Calculated properties

UNi2As2 (P4/nmm)
functional: HSE
net magnetization: 0.47 μB per atom

Fe5Ge (P-3m1), neutral Ge vacancy, 36-atom cell
functional: r²SCAN
density of states N(E) averaged over approximately E_F ± 0.4 eV: 0.524 states/eV per atom
electron spin polarization in an energy window around E_F: -32.62 %
total spin moment per cell: 79.09 μB
maximum local spin moment: 3.002 μB

RbNa2SbO4 (No. 121), (100) slab, 5.9 Å film
functional: r2SCAN+D3(BJ)-ATM
IP: 6.34 eV

Zr3TiN4 (I4/mmm), C substituting for N (next to 1 Ti and 5 Zr), 1 in 16
functional: HSE
density of states N(E) averaged over approximately E_F ± 0.4 eV: 0.298 states/eV per atom

ScCuPb (P-62m)
functional: r²SCAN
calculated band-gap energy: 0.00 eV

Sc4PS2 (Cmcm)
functional: BEEF-vdW
calculated band-gap energy: 0.00 eV

MgLaYAg (No. 99), (110) slab, 5.3 Å film
functional: SevenNet-0 (machine-learned potential)
γ_surf: 0.58 J m-2

zirconium(IV) oxide (No. 12), (010) slab, 10.4 Å film
functional: GGA-PBEsol
conduction band minimum below the vacuum level: 2.41 eV
measured: ZrO2 (phase not stated): electron affinity 2.5 eV

Zr5Mo (No. 123), (101) slab, 9.5 Å film
functional: HSE
calculated band-gap energy: 0.00 eV

ordered W0.75Mo0.25C (No. 44), (100) slab, 7.2 Å film
functional: r²SCAN
calculated band-gap energy: 0.00 eV

ordered ZrIBr0.75Cl0.25 (No. 1)
functional: r2SCAN+D3(BJ)-ATM
remark: doubtful
m_e*: 0.90 mₑ

MgHfCuZn (No. 216), (110) slab, 4.5 Å film
functional: HISS
density of states N(E) averaged over approximately E_F ± 0.2 eV: 0.434 states/eV per atom

PtAg5 (P4/mmm), neutral Ag vacancy (site 2 of 3), 24-atom cell, Pt-rich
functional: HSE
remark: doubtful: it includes the strain energy of another functional's geometry
formation energy: 0.73 eV

Bi4Sb2Se4Te5 (Cm)
functional: r2SCAN+D3(BJ)
calculated band-gap energy: 0.45 eV

ordered W0.75Mo0.25S1.25Te0.75 (No. 156), neutral Mo_W defect (site 2 of 3), 36-atom cell, from the pure elements
functional: DFT-LDA
remark: doubtful: it includes the strain energy of another functional's geometry
formation energy: -0.26 eV

Fr2MgSeS (No. 46)
functional: SCAN
remark: doubtful: it includes the strain energy of another functional's geometry
E_form: -1.44 eV/atom

Pt2Pd8MgInGe2 (I4/mmm)
functional: r²SCAN
E_form: -0.51 eV/atom

Sc3GaO (Cmcm)
functional: GGA-PBEsol
mean atomic volume: 16.2 Å³ per atom

B6PAs3Sb2 (No. 156), neutral V_As defect (site 3 of 3), 48-atom cell
functional: r²SCAN
average outward breathing displacement of the defect's nearest neighbours: 0.217 Å
largest host-atom relaxation distance: 0.264 Å

ZrTiSnS6, neutral Sn vacancy in a sheet, 36-atom cell, from the pure elements
functional: GGA-PBEsol
formation energy: 2.56 eV

PtNi2Cu3 (R-3m), (0001) surface, 6.3 Å film
functional: GGA-PBEsol
vacuum work function: 5.18 eV

MgAg2SnTe3Se (Cm)
functional: SevenNet-l3i5 (machine-learned potential)
E_form: -0.37 eV/atom

Mg2HgZn3Te6 (No. 156), neutral Zn_Mg defect (site 2 of 2), 36-atom cell
functional: HSE
calculated maximum gap around the Fermi energy: 1.336 eV
calculated occupied-unoccupied gap: 1.336 eV

YNiGe2 (No. 63), (100) slab, 8.1 Å film
functional: r2SCAN+rVV10
calculated band-gap energy: 0.00 eV